Formula & Symmetry & System & Method & Remark & Result \\
\hline
non-crystalline Ta$_{2}$O$_{5}$ with 4.7 surface OH groups per square nanometer & - & reaction MoCl5 → MoCl4* + Cl* at a full inhibitor layer of aniline (bound by aniline + OH* → C6H6N* + H2O; 3.9 per nm²), surface cell area 1.27 nm² & HSE06-D3(BJ)//r²SCAN+rVV10 & not checked against measurements; from a constrained structure, not a true saddle; one patch of a glass that a learned potential made; the constraint may raise the top; the slab has a lower form & transition-state energy (relative to the separated reactants) 0.95 eV \\
gaseous WO(NMe2)2 & - & name: bis(dimethylamido)oxotungsten & ωB97X-D3(BJ) & - & W-O distance 1.687 Å; W-N distance (center to ligand) 1.923 Å; N-W-N angle 130 degrees; N-W-O angle 115 degrees \\
lone cesium atom on a free-standing one-layer 1H-MoS$_{2}$ membrane with a small pore of two neighbouring missing S columns & - & at its final position after adsorption & r²SCAN+rVV10 & - & Bader charge of Cs 0.88 e; Hirshfeld moment of Cs 0.00 μB; net spin moment 1 μB; shortest Cs-S distance 3.65 Å; shortest Cs-Mo distance 4.05 Å \\
InGaZnO$_{4}$ (amorphous, low density, 5.24 g/cm³) & - & O atom (bonded to 2 In and 1 Ga; 3.17 Å from the defect) at an O vacancy (charge 0; the missing O was bonded to 1 In, 1 Ga and 1 Zn; nearest metals Zn at 1.7 Å, In at 1.7 Å, Ga at 2.8 Å, In at 3.1 Å and Ga at 3.3 Å) & LAK on r²SCAN geometries & such values missed their lab check; a learned potential made the glass & quadrupole coupling C_Q of ¹⁷O 4.17 MHz \\
single gas-phase pair of neutral Y and Ir atoms & - & energy: CM frame, scattering: classical, potential: repulsive part, state: lowest found & scalar-relativistic r²SCAN & not checked against measurements & momentum-transfer cross section (at 100 eV) 4.81 Å²; momentum-transfer cross section (at 300 eV) 3.26 Å²; momentum-transfer cross section (at 1000 eV) 1.93 Å²; momentum-transfer cross section (at 3000 eV) 1.07 Å² \\
asymmetric 43.2° grain boundary (5 -8 4)/(-10 -2 1) (Σ35) in CsCl-type NiAl & - & - & DFT (r2SCAN) & may depend on the cell's size & excess volume per area 0.31 Å; shortest Al-Al distance 2.52 Å; shortest Al-Ni distance 2.29 Å; shortest Ni-Ni distance 2.40 Å \\
shorted FeCAP made of (001)-oriented Pca21 ZrO$_{2}$ and Rh(111) electrodes & - & 8-cation-layer monodomain film, abrupt interfaces, face-centered cubic rhodium strained to match, cubic fluorite as the polarization reference & r²SCAN+rVV10 & not checked against measurements & out-of-plane zero-field polarization of the structure in the film's middle (counted from cubic fluorite) 61.1 μC/cm²; electric displacement field in the film's middle 62.1 μC/cm²; out-of-plane strain in the film's middle (relative to the bulk at the same in-plane lattice) -0.4 %; mean out-of-plane polar cation-anion offset in the bulk 0.29 Å \\
TiN(111) capped by 1 ML O in the next-layer N positions, with one in three O bearing H & - & reaction O-H* + MoOCl4 → O-MoOCl3* + HCl, surface cell area 0.93 nm² & optB88-vdW//r²SCAN+rVV10 & r2SCAN+rVV10 missed its lab check on barriers; a lower path may exist & transition-state energy (relative to the separated reactants) -1.16 eV \\
gaseous Si(OEt)3 & - & name: triethoxosilicon & binary-encounter-Bethe (BEB) theory on Hartree-Fock orbitals with an ωB97M-V threshold & not checked against measurements & electron-impact ionization rate coefficient (Maxwellian electrons, kT = 2 eV) 5.2e-16 m³/s; electron-impact ionization rate coefficient (Maxwellian electrons, kT = 3 eV) 3.6e-15 m³/s; electron-impact ionization rate coefficient (Maxwellian electrons, kT = 5 eV) 2.4e-14 m³/s; electron-impact ionization rate coefficient (Maxwellian electrons, kT = 10 eV) 1.4e-13 m³/s \\
4H-silicon carbide & P6$_{3}$mc & W on the Si site, 4H polytype, charge 0, spin 1, on the quasi-cubic site of Si, about C3v symmetry, nucleus: W with 4 C at 2.02 to 2.07 Å, part of the defect and with the most spin & hybrid DFT (HSE06) & transition-metal guests' couplings missed their lab check; much of the isotropic part may be the PAW potential's error; the PAW potential made test molecules' isotropic parts too large; the orbital term is left out, and may be large; the isotropic part lacks core polarization; in a test radical the isotropic part was over 25% off the all-electron value & principal ¹⁸³W hyperfine value (smallest in size) -82.8 MHz; principal ¹⁸³W hyperfine value (middle in size) -96.3 MHz; principal ¹⁸³W hyperfine value (largest in size) -96.3 MHz \\
the gas-phase dissociative electron attachment e⁻ + GeEt4 → GeEt3⁻ + C2H5 & - & - & r²SCAN-D4//ωB97X-D3(BJ) & not checked against measurements & thermochemical threshold energy at 0 K 1.72 eV \\
wurtzite ZnO containing 8.33 at.% calcium relative to total cations & - & (0001) epitaxial film, +1% biaxial strain, alloy modeled by one Zn$_{44}$Ca$_{4}$O$_{48}$ SQS & HSE06 on r²SCAN+rVV10 geometries & this method missed its lab check & calculated band gap (counting any defect levels) 2.79 eV \\
a free-standing (100) film of 5 cation layers cut from tetragonal (P42/nmc) Hf0.5Zr0.5O2 & - & indexed on a 3.6 × 3.6 × 5.2 Å cell, Hf and Zr in alternate planes, bare & HSE06 on r²SCAN+rVV10 geometries & not checked against measurements; the k-mesh can miss a band edge & electron affinity (from the bulk band edge, mean of both faces) 0.92 eV \\
Si$_{0.5}$Ge$_{0.5}$(100)(2×1) with one Cl per dimer atom & - & etch step (*Si)2GeCl2 + HCl(g) → (*Si)GeCl3 + *SiH (HCl breaking the Ge-Si back bond; once the site has reacted with 1 Cl2), initial bond lengths at one Ge site: Ge–Cl 2.14 and 2.24 Å, Ge–Si 2.37 and 2.46 Å, cell area 1.22 nm² & HSE06-D3(BJ)//r²SCAN+rVV10 & r2SCAN+rVV10 missed its lab check on barriers; includes the strain of a crowded layer; one random arrangement of the alloy & activation barrier (from the adsorbed state) 1.52 eV; transition-state energy (relative to the separated reactants) 1.33 eV; reverse barrier 2.10 eV; overall barrier (largest rise from any state to a later one) 1.52 eV \\
aqueous conversion of [Zn(C2H2N3)(H2O)5]⁺ (octahedral, singlet, ligand bound by 1 ring N) to [Zn(C2H3N3)(OH)(H2O)2]⁺ (tetrahedral, singlet, ligand bound by 1 ring N, protonated at ring N) & - & balanced by liquid water; ligand, in any protonation state: 1,2,4-triazole & ωB97M-V/SMD//B3LYP-D4 with no outer waters & not checked against measurements & standard Gibbs energy change at 25 °C 4.6 kJ/mol \\
dissociative attachment (e + PtO → Pt + O⁻, gas phase) & - & - & PBE0-D3(BJ)//ωB97X-D3(BJ) & not checked against measurements; includes a large, rough spin-orbit shift; a ground state's spin is unsure & thermochemical threshold energy at 0 K 2.55 eV \\
silicon (Si) & - & interstitial Ca, net magnetization 0 μB (q = +2), 1 μB (q = +1) & DFT (r2SCAN) & depends on the cell's size; such values missed their lab check & relaxation energy (charge +2, from the geometry of charge +1) 0.02 eV; Huang Rhys factor (charge +2, from the geometry of charge +1) 0.53; effective phonon energy (charge +2, along the +2/+1 configuration coordinate) 31 meV; relaxation energy (charge +1, from the geometry of charge +2) 0.01 eV; Huang Rhys factor (charge +1, from the geometry of charge +2) 0.33; effective phonon energy (charge +1, along the +2/+1 configuration coordinate) 29 meV \\
gaseous MnI(CO)3 & - & name: tricarbonyliodomanganese & ωB97M-V//ωB97X-D3(BJ) & not checked against measurements; probably a little low, as the bonds to iodine come out too short & anion vertical detachment energy 2.35 eV \\
an isolated pair of neutral Zn and W atoms & - & lowest electronic state found, head-on collision, by centre-of-mass energy & scalar-relativistic LDA & not checked against measurements; lacks spin-orbit coupling, which matters here & distance of closest approach (at 1 eV) 1.986 Å; distance of closest approach (at 3 eV) 1.851 Å; distance of closest approach (at 10 eV) 1.614 Å; distance of closest approach (at 30 eV) 1.364 Å; distance of closest approach (at 100 eV) 1.097 Å \\
bare Ru(0001) & - & reaction Hf(OtBu)4 → C16H35HfO4* + H* (by C-H scission; Hf(OtBu)4 = tetrakis(tert-butoxo)hafnium) at a full inhibitor layer of acetylacetone (enol) (bound by Hacac → C5H7O2* + ½ H2; 2.5 per nm²), less one molecule per cell,, 1.57 nm² cell, gas at 10 Pa & transition-state theory on rev-vdW-DF2//r²SCAN+rVV10 & not checked against measurements; assumes that the H is carried off; with estimated vibrations & log10 of the net rate per site in s⁻¹, ignoring competing reactions (150 °C) -4.3; log10 of the net rate per site in s⁻¹, ignoring competing reactions (250 °C) -4.6; log10 of the net rate per site in s⁻¹, ignoring competing reactions (350 °C) -4.7 \\
near-interfacial V_O defect with one H atom added, a-HfO$_{2}$ on a-In$_{3}$GaZn$_{2}$O$_{8}$ & - & in the amorphous HfO$_{2}$, 0.8 Å away from interface 1 & TASK & one site in one model; shallow levels aren't counted; the passivant doesn't stay bonded at the defect; the defect moves or rebonds away from this site & stable charge with the Fermi level at the VBM of amorphous In3GaZn2O8 3 e; stable charge with the Fermi level at the CBM of amorphous In3GaZn2O8 1 e \\
intermediate in the aqueous cleavage of the Ge-Si bond of GeF3-SiH3 (a cluster model of SiGe) by water & - & 3 further explicit waters, in pure water, associative path; at this point: adduct & B3LYP-D4/C-PCM & - & Ge-Si distance (bond to the leaving group) 2.396 Å; Ge-O distance (new bond) 2.088 Å; angle between the new bond and the bond to the leaving group 93 degrees \\
MnP-type NiSi(010) / about 10 Å of melt-quenched TiN / MnP-type NiSi(010) junction & - & ground state among 3 small samples only, first-named layer at the bottom, close-packed rows parallel across the stack & r²SCAN + Landauer transport & this method missed its lab check on sharp joins of pure metals; a learned potential made the glass & specific resistance 6.14 fΩ m²; mean electron reflection probability 77.7 %; Landauer conductance per area 0.1266 ×10¹⁵ S/m² \\
gas-phase reaction SiCl4 + H2O → SiCl3(OH) + HCl & - & - & PBE0-D3(BJ) & - & reaction enthalpy at 298 K -14.8 kJ/mol; reaction entropy at 298 K and 1 bar 18 J/(mol K) \\